formula  system  theory  remark  substitution energy [eV]
cubic tin(II) telluride  Ru atom occupying a Sn lattice site, 1/16 substitution  TM  doubtful: it includes the strain energy of another functional's geometry  1.90